Calculated properties

1. cubic CoInRhSc (110) surface (space group F-43m, #216), 6.6 Å thick: r²SCAN+rVV10 (remark: doubtful) density of states N(E) averaged over approximately EF ± 0.2 eV 0.652 states/eV per atom
2. tetragonal LaRh2Ti2 (100) surface (space group I4/mmm, #139), 8.5 Å thick: AM05 work function Φ 2.98 eV
3. orthorhombic IrRh3 (space group Pmmm, #47): r2SCAN lattice constant a 2.693 Å, cell parameter along the b axis 3.812 Å, c 5.388 Å, density ρ 15.04 g/cm³, mean nearest-neighbour distance 2.684 Å, shortest interatomic distance 2.676 Å
4. Al3BaZn, thin (100)-oriented layer, ca. 13 Å thick: r2SCAN (remark: doubtful) density of states N(E) averaged over approximately EF ± 0.2 eV 0.425 states/eV per atom